With DFT (r2SCAN), we obtain for H on O's site in amorphous Si2N2O (mean over sites) (remark: the same calculation in HSE06 failed its lab check in oxides; a learned potential made the glass) a transition level above valence band (+1/0) of 1.91 eV, a transition level above valence band (0/-1) of 1.68 eV and a transition level above valence band (+1/-1) of 1.79 eV.
With r2SCAN+rVV10, we obtain for amorphous C46H8Si46 (density 2.660 g/cm³) (remark: a learned potential made the glass; this method failed its lab check; its conductivities tend to be low) a Allen-Feldman thermal conductivity (600 K) of 1.58 W/(m K).
Calculations on amorphous Si0.65Y0.27Al0.08O1.33N0.33 with r2SCAN+rVV10 (remark: a learned potential made the glass; this method failed its lab check; its conductivities tend to be low) yield a Allen-Feldman thermal conductivity at 300 K of 0.853 W/(m K) and a thermal diffusivity at 300 K of 0.417 mm²/s.
Calculations on amorphous Si6Se94 with r2SCAN+rVV10 (remark: a learned potential made the glass) yield an electronic dielectric constant of 6.93 and a static dielectric constant of 8.44.
With r2SCAN+rVV10, we obtain for amorphous Sb43Te37Si20 (remark: a learned potential made the glass; this method failed its lab check; its conductivities tend to be low) a Allen-Feldman thermal conductivity (100 K) of 0.123 W/(m K), a Allen-Feldman thermal conductivity (150 K) of 0.128 W/(m K), a Allen-Feldman thermal conductivity (200 K) of 0.130 W/(m K), a Allen-Feldman thermal conductivity (250 K) of 0.131 W/(m K), a Allen-Feldman thermal conductivity (400 K) of 0.132 W/(m K) and a Allen-Feldman thermal conductivity (500 K) of 0.132 W/(m K).
With hybrid DFT (HSE06), we obtain for a Co_Al center in amorphous Al20La20O60 (remark: this method failed its lab check; a learned potential made the glass) a standard deviation over sites of the transition level above valence band (+1/0) of 0.24 eV, a standard deviation over sites of the transition level above valence band (0/-1) of 0.18 eV and a standard deviation over sites of the transition level above valence band (-1/-2) of 0.22 eV.
With r2SCAN+rVV10, we obtain for amorphous Te83Sb17 (remark: a learned potential made the glass) a harmonic heat capacity (100 K) of 0.170 J/(g K), a harmonic heat capacity (150 K) of 0.184 J/(g K), a harmonic heat capacity (200 K) of 0.189 J/(g K), a harmonic heat capacity (250 K) of 0.192 J/(g K), a harmonic heat capacity (300 K) of 0.193 J/(g K) and a harmonic heat capacity (400 K) of 0.195 J/(g K).
Calculations on amorphous Zr36La26Nb23Y15 oxide with r2SCAN+rVV10 (remark: a learned potential made the glass) yield a harmonic heat capacity (500 K) of 0.488 J/(g K) and a harmonic heat capacity (600 K) of 0.503 J/(g K).